Simulation summary

compound, system, functional, remark, result
the reactant complex of the gas-phase abstraction Cu(acac)2 + H → Cu(CH3C(O)CHC(CH2)O)(acac) + H2, triplet; acac: acetylacetonate, r²SCAN-D4//ωB97X-D3(BJ), not checked against measurements, ΔH(298 K) relative to separated reactants -1.9 kJ mol⁻¹
"t-ZrO2 (112) slab in vacuum (P42/nmc, 8 cation layers)", "indexed with a = 3.6 Å, b = 3.6 Å, c = 5.2 Å, coverage of 5 H2O per 37 Å² on each surface", one-shot HSE06 on r²SCAN+rVV10 orbitals and geometries, not checked against measurements; it may have no barrier to the lower form; some molecules are loosely bound and turn easily; sensitive to the arrangement of H; only metastable; the k-mesh can miss a band edge, VBM depth below the mean vacuum level of the two faces 6.74 eV; mean electron affinity of the two faces 0.95 eV; calculated bandgap energy (counting any surface states) 5.8 eV
[Ba(C2H4NO2)(H2O)8]⁺ in aqueous solution, "distorted tricapped trigonal prismatic, singlet, ligand bound by 1 carboxyl O; ligand, in any protonation state: glycinate", ωB97M-V/SMD//B3LYP-D4 with no outer waters, -, IAO partial charge of Ba 1.83 e; intrinsic atomic orbital charge on the glycinate ligand -0.71 e; IAO group charge averaged over the water ligands -0.01 e; intrinsic atomic orbital (IAO) charge of the most positive hydrogen 0.423 e
a free-standing (110) film of 12 cation layers cut from zinc blende (F-43m) AlN, "indexed on a 4.4 × 4.4 × 4.4 Å cell, bare", r²SCAN on r²SCAN+rVV10 geometries, not checked against measurements, "surface energy γ (mean of both faces) 2.5 J/m2; total energy minus that of bulk wurtzite (B4, P63mc) 404.7 meV per cation; energy of the crystal that it was cut from relative to the bulk wurtzite (P63mc) phase 48.1 meV per cation; vacuum-level difference ΔE_vac between the two sides (absolute value) 0.00 eV"
reactant complex (RC) for the ligand-exchange reaction ScCl3 + SiH(CH3)3 → ScHCl2 + SiCl(CH3)3 in the gas phase, singlet spin state, ωB97X-D3(BJ), -, d(Si–Cl) for the bond formed by the reaction 3.82 Å; Mayer bond order of the Si–Cl bond formed in the reaction 0.00
amorphous HfO2 with 6.7 OH per nm², "C atom (bonded to 3 H and C) of intact adsorbed EtCOOH, coverage 0.84 per nm²", r²SCAN ΔSCF on r²SCAN+rVV10 geometries, "not checked against measurements; one small patch, and a learned potential made the glass", core-level C 1s binding-energy shift (relative to C bonded to 3 H and C in gaseous EtCOOH) -0.76 eV; initial-state part of the C 1s shift (relative to C bonded to 3 H and C in gaseous EtCOOH) 0.49 eV; final-state (screening) part of the C 1s shift (relative to C bonded to 3 H and C in gaseous EtCOOH) -1.25 eV
gaseous ZrCl4(NCMe), name: (acetonitrile)tetrachlorozirconium, ωB97X-D3(BJ), -, shortest Zr–Cl bond length (central atom to ligand) 2.335 Å; center-to-ligand d_max(Zr–Cl) 2.346 Å; zirconium–nitrogen distance 2.401 Å; smallest angle subtended at zirconium by two bonded chlorine atoms 98 deg; largest angle subtended at Zr by two Cl atoms 118 deg; smallest Cl–Zr–N bond angle 81 deg
gaseous GaH2(NHMe), name: dihydrido(methylamido)gallium, ωB97M-V without VV10//ωB97X-D3(BJ), not checked against measurements, orientationally averaged static electronic polarizability 8.01 Å³